- clean aluminum (111) surface, ordered monolayer of the phosphonic acid C12H27O3P (R-PO(OH)2 → RPO3H* + ½ H2, R = dodecyl), packing density 4.84 molecules/nm², 1 per supercell: rev-vdW-DF2 (remark: not checked against measurements) bare-substrate work function 4.32 eV
- α-cristobalite SiO2(101) with 4.9 Cl per nm², C atom (in C2H6Al; bonded to 3 H and Al; one of 2 alike) of reacted AlMe3 (split into C2H6AlCl (with Cl from the slab, with no bond to the surface) and CH3 (on Si)), coverage 0.61 per nm²: PBEsol ΔSCF on r2SCAN+rVV10 geometries (remark: not checked against measurements; other products may be lower) C 1s BE shift from the vapor-phase AlMe3 value for C with bonds to 3 H and Al -0.46 eV
- a-In–Ga–Zn–O with cation ratio In:Ga:Zn = 1:3:2, O atom (bonded to 1 In, 1 Ga and 2 Zn at 1.89 to 2.26 Å), pristine, quenched model 8: HSE06 on r2SCAN geometries (remark: such values missed their lab check; a learned potential made the glass) ¹⁷O quadrupole coupling C_Q (eQV_zz/h) 3.41 MHz
- alpha-Al2O3 (R-3c), Hf on Al's site next to N on O's site, charge 0: r²SCAN (remark: such values missed their lab check) initial-state ΔE$_{B}$(O 1s), defective minus perfect crystal, for a single atom 3.2 Å from the defect centre (lower signed value of 2 site types there) -0.15 eV, O 1s BE shift vs. defect-free bulk in the initial-state approximation (single atom 3.2 Å from the defect centre, higher-valued of 2 environments at this distance) -0.04 eV, initial-state O 1s core-level binding energy shift relative to the pristine crystal for an atom 3.6 Å from the defect center 0.02 eV, initial-state O 1s core-level binding energy shift relative to the pristine crystal for an atom 3.7 Å from the defect center -0.19 eV, initial-state O 1s core-level binding energy shift relative to the pristine crystal for an atom 5.6 Å from the defect center 0.13 eV
- BaTiO$_{3}$ in the perovskite structure with 2 Ca and 2 Zr substituting for Ba and Ti, respectively, per 8 f.u., one quasirandom arrangement, vanishing stress tensor, sp. gr. Cm: r2SCAN+rVV10 (remark: not checked against measurements; its symmetry isn't settled) average Zr–ligand bond length 2.074 Å, shortest bond distance involving zirconium 2.026 Å, ECN of Zr 6, Δr$_{max}$(Zr) from the ideal site 0.09 Å, Δr$_{max}$(O) from the ideal site 0.12 Å
- gas-phase abstraction Ti(N(CH3)2)3Cp + CH3 → Ti(CH3NCH2)(N(CH3)2)2Cp + CH4: ωB97X-D3(BJ) d(C-H) for the reacting bond of reactant 1 1.11 Å, first-reactant Mayer bond order for the C–H bond that undergoes reaction 0.95, net charge on the Ti atom in reactant 1 by Hirshfeld partitioning 0.44 e, Hirshfeld partial charge on C at the reaction center of the first reactant -0.07 e
- a-InGaO (In:Ga = 2:1), Ga atom (bonded to 5 O; 3.11 Å from the defect) at interstitial H (charge -1; as H on metal; nearest metals In at 1.8 Å, In at 1.8 Å, Ga at 3.0 Å, Ga at 3.1 Å and In at 3.3 Å): r²SCAN (remark: not checked against measurements; a learned potential made the glass; usually not the lowest form at this charge; without the cell's charged background, about 0.2 eV higher per unit of positive charge; with the core hole its sign may differ) initial-state ΔBE(Ga 1s) vs. the Ga mean in the defect-free film 0.50 eV, Ga 1s binding energy shift in the initial-state approximation, relative to the same atom without the defect 0.03 eV
- an extra Ni atom in hydrogenated amorphous silicon carbonitride (SiCN:H) with 21% H, charge -1, mean over cells' lowest sites: r²SCAN (remark: the glass is a bond-switching model; the guest binds to a flaw of the glass in some cells) Bader partial charge of nickel -0.14 e, net spin magnetization 1 μ_B
- the reaction HI* → H* + I* on Ru(0001) precovered with 11.8 O per nm², 1.02 nm² cell: rev-vdW-DF2 (remark: the saddle is mainly another motion than the bond's breaking) length of the breaking I-H bond in the transition state 1.71 Å, magnitude of the TS imaginary frequency with the slab atoms held fixed 490 1/cm, net charge on the adsorbate at the saddle point (Bader partitioning) 0.18 e, ZPE correction to the forward barrier -0.06 eV
- am-Ga$_{2}$O$_{3}$, O atom (bonded to 3 Ga; 2.98 Å from the defect) at an O vacancy (charge 0; the missing O was bonded to 3 Ga; nearest metals Ga at 1.4 Å, Ga at 1.7 Å, Ga at 2.3 Å, Ga at 3.0 Å and Ga at 3.6 Å): HSE06 on r2SCAN geometries (remark: such values missed their lab check; a learned potential made the glass) ¹⁷O quadrupole coupling C_Q (eQV_zz/h) 4.54 MHz
- a-InZnO (In:Zn = 1:1), O atom (bonded to 1 In and 3 Zn; 2.89 Å from the defect) at an O vacancy with one H 2.3 Å away (charge -1; as H on metal; the missing O was bonded to 1 In and 3 Zn; the metals nearest to the vacant site are In at 1.9 Å, Zn at 2.0 Å, Zn at 2.2 Å, Zn at 2.2 Å and In at 3.0 Å): HSE06 on r2SCAN geometries (remark: such values missed their lab check; a learned potential made the glass; it may ionize in a larger cell; metals trap two of the electrons, and in HSE06 such forms are almost never as stable as charge +1) ¹⁷O quadrupole coupling C_Q (eQV_zz/h) 3.74 MHz
- amorphous In-Ga-Zn oxide (In:Ga:Zn = 1:3:6), Ga atom (with a share of the trapped electrons; neighbours O at 1.89, 1.93 and 1.95 Å; nearest metal Zn at 2.55 Å; 2.29 Å from the defect) at interstitial H (charge -1; as a hydroxyl; nearest metals Ga at 2.3 Å, Zn at 2.3 Å, Zn at 2.6 Å, Zn at 2.7 Å and Zn at 2.8 Å): HSE06 ΔSCF on r2SCAN geometries (remark: not checked against measurements; a learned potential made the glass; metals trap two of the electrons, and in HSE06 such forms are almost never as stable as charge +1; without the cell's charged background, about 0.2 eV higher per unit of positive charge) Ga 2p core-level shift (CLS) from the mean Ga binding energy in the pristine film -0.50 eV
- cassiterite (SnO$_{2}$), In–Ga complex (InSn–GaSn), charge -1, spin 1/2, about Cs symmetry, nucleus: Sn with 6 O at 2.05 to 2.09 Å, 3.61 Å from the atom with the most spin: HSE06 (remark: the isotropic part lacks core polarization) tin-119 hyperfine tensor eigenvalue with the smallest absolute value 15.4 MHz, principal ¹¹⁹Sn hyperfine coupling constant of intermediate magnitude 16.5 MHz, principal ¹¹⁹Sn hyperfine coupling constant of largest magnitude 17.0 MHz
- RuCl2(CO)3 adsorbed on Al-terminated RuAl(100) precovered with 3.7 Cl per nm², 1.07 nm² cell: optB88-vdW//rev-vdW-DF2 (remark: the same calculation in rev-vdW-DF2 missed its lab check on clean surfaces; the search may have missed a lower arrangement of the layer) surface binding energy of the adsorbate, E$_{b}$ (negative if bound) -4.28 eV
- θ_O = 0.5 ML on W(110), threefold hollow sites, (2×1), band of the symmetric W-N stretch of N bonded to two C and two W (mixed with the torsion of CH3 bonded to N; one mode per cell) at the reacting site after the step SiMe3(NMe2) → SiMe3* + NMe2*, lateral cell size 1.1 nm²: r2SCAN+rVV10 (remark: such values missed their lab check in r2SCAN+rVV10; the product may have lower forms) harmonic frequency 327 1/cm, ω$_{harm}$ (D in place of H) 299 1/cm
- AlN, vacancy–Be complex (VAl–BeAl), charge -1, spin 3/2, about Cs symmetry, nucleus: Al with 4 N at 1.87 to 1.91 Å, 1.87 Å from the atom with the most spin, mean of 2 alike: DD-PBE0 on HSE06 geometries (remark: a state with opposed spins is lower; the ground state is unsure; the isotropic part lacks core polarization) ²⁷Al isotropic hyperfine coupling constant -10.2 MHz, axial part b of the aluminum-27 hyperfine interaction (A∥ = A$_{iso}$ + 2b) 0.31 MHz